| compound | space group | theory | result |
|---|---|---|---|
| rhombohedral IrLa8Se4S3 | R-3m, No. 166 | r2SCAN+rVV10 | iridium electric field gradient (Vzz) 4.33 ×10²¹ V/m²; asymmetry parameter η of the Ir EFG tensor 0.00; magnitude of CQ(Ir) 85.3 MHz; max. NQR freq. (Ir) 42.7 MHz |
| monoclinic Ir-In compound Ir2In9 | P21/c, No. 14 | r2SCAN meta-GGA | iridium electric field gradient (Vzz) 4.52 ×10²¹ V/m²; asymmetry parameter η of the Ir EFG tensor 0.56; magnitude of CQ(Ir) 89.1 MHz; max. NQR freq. (Ir) 46.8 MHz |
| orthorhombic strontium platinum iridium nitride (Sr2PtIrN2) | Pmmm, No. 47 | r2SCAN meta-GGA | iridium electric field gradient (Vzz) -56.4 ×10²¹ V/m²; asymmetry parameter η of the Ir EFG tensor 0.10 |
| hexagonal Sc-Ru-Ga compound Sc2RuGa3 | P63/mmc, No. 194 | r2SCAN meta-GGA | scandium electric field gradient (Vzz) 2.24 ×10²¹ V/m²; magnitude of CQ(Sc) 11.9 MHz; max. NQR freq. (Sc) 2.55 MHz; ruthenium electric field gradient (Vzz) 0.40 ×10²¹ V/m² |
| Co5Ir | C2/m | r2SCAN meta-GGA | iridium electric field gradient (Vzz) -3.36 ×10²¹ V/m²; asymmetry parameter η of the Ir EFG tensor 0.24; magnitude of CQ(Ir) 66.4 MHz; max. NQR freq. (Ir) 33.5 MHz |
| orthorhombic Co-Pt compound Co3Pt2 | Fdd2, No. 43 | r2SCAN meta-GGA | platinum electric field gradient (Vzz) -4.44 ×10²¹ V/m²; asymmetry parameter η of the Pt EFG tensor 0.29 |
| SrNpIrO6 | P-31c | r2SCAN+U | iridium electric field gradient (Vzz) -26.8 ×10²¹ V/m²; asymmetry parameter η of the Ir EFG tensor 0.14 |
| orthorhombic Y-Pt-Zn compound Y2PtZn5 | Cmcm, No. 63 | r2SCAN meta-GGA | platinum electric field gradient (Vzz) 30.2 ×10²¹ V/m²; asymmetry parameter η of the Pt EFG tensor 0.07 |
| monoclinic gold gallium selenide (AuGaSe2) | C2, No. 5 | r2SCAN+rVV10 | gold electric field gradient (Vzz) -39.8 ×10²¹ V/m²; asymmetry parameter η of the Au EFG tensor 0.60; magnitude of CQ(Au) 526 MHz; max. NQR freq. (Au) 278 MHz |
| tetragonal Ta-V-Pd-Au compound TaVPdAu | P4mm, No. 99 | r2SCAN meta-GGA | gold electric field gradient (Vzz) -15.5 ×10²¹ V/m²; asymmetry parameter η of the Au EFG tensor 0.11; magnitude of CQ(Au) 205 MHz; max. NQR freq. (Au) 103 MHz |
| hexagonal Th-Hg compound ThHg3 | P63/mmc, No. 194 | r2SCAN meta-GGA | mercury electric field gradient (Vzz) 17.5 ×10²¹ V/m²; asymmetry parameter η of the Hg EFG tensor 0.91 |
| ZrPtZn11 | C2/m | r2SCAN meta-GGA | platinum electric field gradient (Vzz) -4.34 ×10²¹ V/m²; asymmetry parameter η of the Pt EFG tensor 0.46 |
| orthorhombic titanium iridium nitride (Ti3IrN) | Imma, No. 74 | r2SCAN meta-GGA | iridium electric field gradient (Vzz) -8.30 ×10²¹ V/m²; asymmetry parameter η of the Ir EFG tensor 0.01; magnitude of CQ(Ir) 164 MHz; max. NQR freq. (Ir) 81.9 MHz |
| Ca4Au | Fdd2 | r2SCAN meta-GGA | gold electric field gradient (Vzz) 3.18 ×10²¹ V/m²; asymmetry parameter η of the Au EFG tensor 0.19; magnitude of CQ(Au) 42.1 MHz; max. NQR freq. (Au) 21.2 MHz |
| Ba2Pt6SiB | R-3m | r2SCAN meta-GGA | platinum electric field gradient (Vzz) -23.4 ×10²¹ V/m²; asymmetry parameter η of the Pt EFG tensor 0.26 |
| orthorhombic lanthanum gold antimonide (LaAu2Sb) | Pmmn, No. 59 | r2SCAN meta-GGA | gold electric field gradient (Vzz) 17.7 ×10²¹ V/m²; asymmetry parameter η of the Au EFG tensor 0.53 |
| monoclinic platinum rhodium telluride (PtRh3Te8) | C2/m, No. 12 | r2SCAN+rVV10 | platinum electric field gradient (Vzz) 6.53 ×10²¹ V/m²; asymmetry parameter η of the Pt EFG tensor 0.25 |
| Ca2Pt2Bi | C2/c | r2SCAN meta-GGA | platinum electric field gradient (Vzz) 29.9 ×10²¹ V/m²; asymmetry parameter η of the Pt EFG tensor 0.63 |
| monoclinic actinium gold iodide (Ac4AuI5) | C2/m, No. 12 | r2SCAN+rVV10 | gold electric field gradient (Vzz) 20.1 ×10²¹ V/m²; asymmetry parameter η of the Au EFG tensor 0.86; magnitude of CQ(Au) 266 MHz; max. NQR freq. (Au) 148 MHz |
| La2RhIrSn4 | Amm2 | r2SCAN meta-GGA | iridium electric field gradient (Vzz) -1.42 ×10²¹ V/m²; asymmetry parameter η of the Ir EFG tensor 0.44; magnitude of CQ(Ir) 28.1 MHz; max. NQR freq. (Ir) 14.5 MHz |
| hexagonal Nb-Au-Al compound Nb2AuAl3 | P63/mmc, No. 194 | r2SCAN meta-GGA | gold electric field gradient (Vzz) 4.21 ×10²¹ V/m²; asymmetry parameter η of the Au EFG tensor 0.00 |
| hexagonal Hf-Zr-Au-Ga compound HfZrAu2Ga2 | P-6m2, No. 187 | r2SCAN meta-GGA | gold electric field gradient (Vzz) 7.81 ×10²¹ V/m²; asymmetry parameter η of the Au EFG tensor 0.00; magnitude of CQ(Au) 103 MHz; max. NQR freq. (Au) 51.6 MHz |
| orthorhombic lanthanum gold selenide (La5AuSe4) | Immm, No. 71 | r2SCAN+rVV10 | gold electric field gradient (Vzz) -23.4 ×10²¹ V/m²; asymmetry parameter η of the Au EFG tensor 0.67; magnitude of CQ(Au) 309 MHz; max. NQR freq. (Au) 165 MHz |
| tetragonal Mg-Ir-Sn compound MgIrSn | P4/nmm, No. 129 | r2SCAN meta-GGA | iridium electric field gradient (Vzz) 1.94 ×10²¹ V/m²; asymmetry parameter η of the Ir EFG tensor 0.00 |
| Ti2Rh5Ir | Amm2 | r2SCAN meta-GGA | iridium electric field gradient (Vzz) -5.32 ×10²¹ V/m²; asymmetry parameter η of the Ir EFG tensor 0.24; magnitude of CQ(Ir) 105 MHz; max. NQR freq. (Ir) 53.0 MHz |
| trigonal mercury cadmium zinc fluoride (HgCdZnF6) | P-31c, No. 163 | r2SCAN meta-GGA | mercury electric field gradient (Vzz) 12.7 ×10²¹ V/m²; asymmetry parameter η of the Hg EFG tensor 0.00; magnitude of CQ(Hg) 119 MHz; max. NQR freq. (Hg) 59.3 MHz |
| monoclinic C12H8Cl2N2O2Os | Pc, No. 7 | r2SCAN+rVV10 | osmium electric field gradient (Vzz) 36.6 ×10²¹ V/m²; asymmetry parameter η of the Os EFG tensor 0.07; magnitude of CQ(Os) 762 MHz; max. NQR freq. (Os) 381 MHz |
| tetragonal Pt-Au-Al compound Pt2AuAl | P4/mmm, No. 123 | r2SCAN meta-GGA | platinum electric field gradient (Vzz) -15.2 ×10²¹ V/m²; asymmetry parameter η of the Pt EFG tensor 0.38; gold electric field gradient (Vzz) -15.2 ×10²¹ V/m²; asymmetry parameter η of the Au EFG tensor 0.00; magnitude of CQ(Au) 200 MHz; max. NQR freq. (Au) 100 MHz |
| rhombohedral Ba-Ir-Cu compound BaIrCu2 | R-3m, No. 166 | r2SCAN meta-GGA | iridium electric field gradient (Vzz) 18.5 ×10²¹ V/m²; asymmetry parameter η of the Ir EFG tensor 0.00 |
| triclinic lanthanum ruthenium silver carbide (La8RuAg2C) | P-1, No. 2 | r2SCAN meta-GGA | ruthenium electric field gradient (Vzz) -3.75 ×10²¹ V/m²; asymmetry parameter η of the Ru EFG tensor 0.56; magnitude of CQ(Ru) 41.7 MHz; max. NQR freq. (Ru) 11.9 MHz; silver electric field gradient (Vzz) -4.38 ×10²¹ V/m²; asymmetry parameter η of the Ag EFG tensor 0.42 |
| Mg5AuZn4 | P4/mmm | r2SCAN meta-GGA | gold electric field gradient (Vzz) -2.68 ×10²¹ V/m²; asymmetry parameter η of the Au EFG tensor 0.00; magnitude of CQ(Au) 35.4 MHz; max. NQR freq. (Au) 17.7 MHz |
| orthorhombic Pt-Zn compound PtZn5 | Cmmm, No. 65 | r2SCAN meta-GGA | platinum electric field gradient (Vzz) -3.93 ×10²¹ V/m²; asymmetry parameter η of the Pt EFG tensor 0.44 |